monoclinic Ga$_2$O$_3$, nitrogen-vacancy pair (N$_{O}$–Va$_{Ga}$), lowest-energy structure taken separately for each charge by DD-r²SCAN (remark: its two charges lie on unlike sites or axes; not checked against measurements) → transition level above valence band (+4/+3) 2.18 eV, pressure coefficient of the transition level's height above the valence band (+4/+3) -30 meV/GPa, pressure coefficient of the transition level's depth below the conduction band (+4/+3) 75 meV/GPa